r2SCANh run on Ca₇MgZn₈O₁₆ in Pmn2₁, #31, no spin finished: calculated density = 4.81 g cm⁻³
DD-r2SCANH with spin-orbit coupling run on LaCuS2 in P21/c finished: theoretical band-gap energy = 2.3 eV
r2SCAN+rVV10 run on MgAl₂GeAs₄ in I4̄, #82 finished: calculated density = 3.98 g cm⁻³, E_hull (compound itself excluded from the hull) = 34 meV per atom, cohesive energy (E_coh) = 3.65 eV atom⁻¹
HSE06 run on Cu₂Zn₃SiS₆ in Cm, #8 finished: E_f = -0.8 eV atom⁻¹
r2SCAN run on Ta₇B₂C₆ in P6₃/mmc, #194, Hᵢ center finished: binding energy (BE) of one additional H atom = -1.89 eV, excess volume of the cell with one added H atom over the pristine cell = 2.8 Å³, difference in total cell magnetic moment (with minus without one interstitial H atom) = 0.00 μ_B
r2SCAN run on LaNi₂As₂ in P4/nmm, #129 finished: bulk elastic modulus = 124 GPa
r2SCAN run on YZrCN in P4/mmm, #123 finished: calculated density = 6.18 g cm⁻³, E_hull (compound itself excluded from the hull) = 105 meV per atom, cohesive energy (E_coh) = 6.93 eV atom⁻¹, DOS at the Fermi level = 0.07 per eV per atom
HSE06 run on LiBa3SiTe4I3 in P63 finished: E_f = -1.5 eV atom⁻¹